DFT results

Compound	Symmetry	System	Theory	Surface energy σ [J/m2]
(111) spinel CuCr<sub>2</sub>Se<sub>4</sub> surface	-	-	r²SCAN	0.80
MgPd2	Pnma	(001) surface	r²SCAN	1.51